First-principles data

rev-vdW-DF2 predicts that the reaction CH3CH2CH3* → CH3CH2CH2* + H* on N/Ti-terminated TiN(100) (remark: not checked against measurements) has a reaction energy with each species adsorbed separately of 1.10 eV.
optB88-vdW//r2SCAN+rVV10 predicts that the reaction [C4H9O3P]H* + Hf(OtBu)4 → [C4H9O3P]Hf(OtBu)3* + tBuOH (Hf(OtBu)4 = tetrakis(tert-butoxo)hafnium) at a full inhibitor layer of butylphosphonic acid (bound by BuPO3H2 + OH* → PC4H10O3* + H2O; 3.4 per nm²) on amorphous SiO2 with 4.1×10¹⁴ OH/cm² (1.45 nm² of surface per supercell) (remark: not checked against measurements; a chelated product may be lower; one patch of a glass that a learned potential made; the slab has a lower form) has an E(adsorbed products) − E(separated reactants) of -1.10 eV and a net reaction energy with reactants and products at infinite separation of -1.32 eV.
RPBE//rev-vdW-DF2 predicts that *Rh(CH2CHCHCH2) + *O → *Rh(CH2CHCCH2) + *OH on Rh(211) (remark: this method puts whole depositions too far uphill) has a reaction energy with each species adsorbed separately of 0.11 eV.
RPBE//rev-vdW-DF2 predicts that the decomposition of adsorbed CH2 to adsorbed CH and adsorbed H on the nitrogen-terminated (10-11) face of ε-TaN (remark: not checked against measurements) has a reaction energy with each species adsorbed separately of -0.71 eV.
r2SCAN+rVV10//rev-vdW-DF2 predicts that the reaction AlH(Me-amd)* → AlH* + Me-amd* on Ru(0001) (Me-amd: N,N'-dimethylacetamidinate) (remark: this method puts whole depositions too far uphill) has a reaction energy with each species adsorbed separately of 0.24 eV.
rev-vdW-DF2//r2SCAN+rVV10 predicts that the reaction O-H* + Ru(tmm)(CO)3 → O-Ru(CO)3(tmm·H)* (Ru(tmm)(CO)3 = tricarbonyl(trimethylenemethane)ruthenium) at a full inhibitor layer of acetylacetone (enol) (bound by Hacac + OH* → C5H7O2* + H2O; 3.6 per nm²), less one molecule per cell, on amorphous Al2O3 with 7.2×10¹⁴ OH/cm² (1.11 nm² of surface per supercell) (remark: not checked against measurements; one patch of a glass that a learned potential made; the slab has a lower form) has an E(adsorbed products) − E(separated reactants) of 0.53 eV.
r2SCAN+rVV10 gives the reaction PCl3 → PCl2* + Cl* (opening one of the surface's Si-Si bonds) on Si(110), with one H on each top Si atom (1.25 nm² cell) (remark: not checked against measurements) a ΔE, separated reactants → adsorbed products, annealed surface of 0.18 eV.
optB88-vdW//rev-vdW-DF2 gives the surface step Si3H8* + Cl* ⟶ SiH3SiH2SiH2* + HCl* on CoSi2(111) terminated by Si (remark: not checked against measurements; an adsorbed state has a lower form, perhaps behind a barrier; a pose with a barely broken bond is lower) a reaction energy with each species adsorbed separately of 0.17 eV.
r2SCAN+rVV10//rev-vdW-DF2 predicts that the reaction CH3CC* → CH2CC* + H* on Al/Co-terminated CoAl(110) (remark: not checked against measurements; the slab's lower magnetic state isn't used) has a reaction energy with each species adsorbed separately of 0.10 eV.
RPBE//rev-vdW-DF2 predicts that the reaction Ni(iPr-amd)* → Ni* + iPr-amd* on Al/Ni-terminated NiAl(110) (iPr-amd: N,N'-diisopropylacetamidinate) (remark: this method puts whole depositions too far uphill) has a reaction energy with each species adsorbed separately of 0.54 eV.
r2SCAN+rVV10//rev-vdW-DF2 gives the reaction C2H5* → CH3* + CH2* on Si-terminated TiSi(210) (axes b < c < a) (remark: not checked against measurements) a reaction energy with each species adsorbed separately of -0.04 eV.
PBE0-D3(BJ) on r2SCAN+rVV10 geometries predicts that the reaction As-As + H2O → As-OH + H-As of one molecule with one As-As bond in non-crystalline As2Se3 (at one 2.57 Å bond picked for a low transition state and for a low product, with the attacked As bonded to 2 Se and 1 As, and the leaving As to 2 Se and 1 As at angles of 97° and 98° to the bond) (remark: the same calculation in r2SCAN+rVV10 missed its lab check on reaction energies; a learned potential made the glass) has a ΔE_r with respect to the isolated gas molecule and the empty glass host (exothermic if < 0) of 0.36 eV.
rev-vdW-DF2//r2SCAN+rVV10 gives the reaction C2H5* → H* + C2H4(g) (β-hydride elimination; the group's β H atom goes to the Si atom that bore the alkyl) at two neighbouring top atoms (Si-C2H5 and Si-H) on otherwise H-covered 4H-SiC(0001) (slab model with a 0.98 nm² lateral cell) (remark: not checked against measurements) a ΔE to the non-interacting products (reaction energy) of 1.31 eV, an E_rxn, adsorbed final state, no desorption of 1.17 eV and a desorption energy of the gaseous product of 0.13 eV.
rev-vdW-DF2 gives the dissociation of adsorbed C2H5 into adsorbed CH3 and CH2 on the Si-terminated TaSi2(10-12) surface (remark: not checked against measurements; the surface itself rearranges) a reaction energy with each species adsorbed separately of -0.07 eV.
rev-vdW-DF2 gives the reaction MoCp(CO)(NO)* → Mo(CO)(NO)* + (Cp)* on Mo(321) (remark: this method puts whole depositions too far uphill) a reaction energy with each species adsorbed separately of -0.57 eV.
RPBE//rev-vdW-DF2 predicts that *SiH4 + *Cl → *SiH3 + *HCl on Cu(111) (remark: not checked against measurements) has a reaction energy with each species adsorbed separately of 0.28 eV.
r2SCAN+rVV10//rev-vdW-DF2 predicts that the reaction Ru(EtCp)2* + H* → Ru(EtCp)* + EtCpH* on Ru/Si-terminated CsCl-type RuSi(110) (EtCpH: 1-ethylcyclopentadiene) (remark: this method puts whole depositions too far uphill) has a reaction energy with each species adsorbed separately of -1.10 eV.
rev-vdW-DF2 predicts that the elementary step W(CH3)2(CH)* + * → W(CH3)2* + CH* on W(110) (remark: this method puts whole depositions too far uphill) has a reaction energy with each species adsorbed separately of -0.48 eV.
RPBE//rev-vdW-DF2 predicts that the elementary step *CH2CHC → *CHCHC + *H on the Si/Ti-terminated (131) facet of TiSi2 (C54 structure, a < b < c) (remark: not checked against measurements) has a reaction energy with each species adsorbed separately of 0.41 eV.
rev-vdW-DF2 gives the reaction IrH(PF3)* → IrH* + PF3* on Si-terminated IrSi(011) (axes b < a < c) (remark: this method puts whole depositions too far uphill) a reaction energy with each species adsorbed separately of 1.03 eV.
PBE0-D3(BJ) on r2SCAN+rVV10 geometries predicts that the reaction Al-O + HF → Al-F + H-O of one molecule with one Al-O bond in non-crystalline Zr2Al2O7 (one reaction site chosen for a low transition state: 1.75 Å bond, attacked Al 4-fold coordinated by O, leaving O linked to 2 Al and 1 Zr, making angles of 108° and 112° with the bond) (remark: the same calculation in r2SCAN+rVV10 missed its lab check on reaction energies; a learned potential made the glass; other bonds change too; the search is unsure in glasses with a metal; the molecule falls apart with no barrier; the attacked bond doesn't fully break) has a ΔE_r with respect to the isolated gas molecule and the empty glass host (exothermic if < 0) of -1.04 eV.
rev-vdW-DF2 gives dissociation of adsorbed CCCC into 2 adsorbed C2 on the Al/Rh-terminated RhAl(110) surface (remark: not checked against measurements) a reaction energy with each species adsorbed separately of -0.47 eV.
rev-vdW-DF2//r2SCAN+rVV10 predicts that the etch step *TiCl2 + HCl(g) → *TiCl2-Cl + H (on 1 O) (HCl splitting its H-Cl bond) on chlorinated rutile TiO2(110) surface with 2.6 terminal and 2.6 bridging Cl atoms per nm² (1.15 nm² cell, site where one titanium atom initially has bonds of 1.83, 1.84, 1.96 and 2.01 Å to oxygen and 2.47 and 2.50 Å to chlorine) (remark: not checked against measurements; includes the strain of a crowded layer; other bonds change too; sensitive to the slab's thickness; the product isn't quite the equation's) has a product energy with respect to the separated reactants of -0.11 eV.
rev-vdW-DF2 on r2SCAN+rVV10 geometries predicts that the reaction Si-N + NH3 → Si-NH2 + H-N of one molecule with one Si-N bond in amorphous Si2N2O (at one 1.76 Å bond picked for a low transition state, with the attacked Si bonded to 2 O and 2 N, and the leaving N to 3 Si at angles of 116° and 130° to the bond) (remark: the same calculation in r2SCAN+rVV10 missed its lab check on reaction energies; a learned potential made the glass) has a ΔE_r with respect to the isolated gas molecule and the empty glass host (exothermic if < 0) of -0.40 eV.